Computed values

- amorphous InGaZnO4 (cooled at 270 K/ps), O atom (bonded to 2 In and 1 Ga; 3.05 Å from the defect) at an O vacancy holding one H (charge +1; as H on metal; the missing O was bonded to 1 In, 1 Ga and 1 Zn; nearest metals Ga at 1.8 Å, Zn at 1.9 Å, In at 2.2 Å, Zn at 3.2 Å and Ga at 3.2 Å): r²SCAN (remark: not checked against measurements; a learned potential made the glass; without the cell's charged background, about 0.2 eV higher per unit of positive charge; with the core hole its sign may differ) initial-state O 1s binding-energy shift (relative to its element's mean in the defect-free film) -0.04 eV, initial-state O 1s binding-energy shift (relative to the same atom without the defect) 0.16 eV